First-principles data

With r2SCAN, we obtain for TaPtSi (P6_3mc) a ρ0λ along c of 15.20 10⁻¹⁶ Ω m².

With PBEsol, we obtain for SrSc2In3 (P4/mmm) a ρ0λ along c of 56.53 10⁻¹⁶ Ω m².

Calculations on La3C2 (P-3m1) with r2SCAN yield a ρ0λ along c of 82.94 10⁻¹⁶ Ω m².

Calculations on SrCaLa2Au (P4/mmm) (lattice parameters set to SrCaLa2Rh values) with r2SCAN yield a ρ0λ along c of 19.13 10⁻¹⁶ Ω m².